Rb<sub>2</sub>SnBr<sub>2</sub>Cl<sub>4</sub> (space group No. 139) | r²SCAN (remark: doubtful: it includes the strain energy of another functional's geometry) | mixing energy relative to Rb<sub>2</sub>SnBr<sub>6</sub> and Rb<sub>2</sub>SnCl<sub>6</sub> in the Fm-3m structure: 4.258 meV atom⁻¹